AgAlSnS4 (P4122)
functional: r2SCAN meta-GGA
ρ$_{calc}$: 4.38 g cm⁻³
energy relative to the most stable decomposition products: 16 meV atom⁻¹
energy of cohesion: 3.79 eV per atom

praseodymium copper silicide (Pr$_3$CuSi$_2$) (Pnma)
functional: r2SCAN meta-GGA
ρ$_{calc}$: 5.94 g cm⁻³
energy relative to the most stable decomposition products: -12 meV atom⁻¹
DOS(E$_F$): 0.43 per eV per atom

MgHg2CdS4 (I-42m)
functional: r2SCAN+rVV10
ρ$_{calc}$: 5.62 g cm⁻³
energy relative to the most stable decomposition products: 42 meV atom⁻¹
energy of cohesion: 2.82 eV per atom

ZnSnSbP (I2$_1$2$_1$2$_1$)
functional: r2SCAN+rVV10
ρ$_{calc}$: 5.28 g cm⁻³
energy of cohesion: 2.99 eV per atom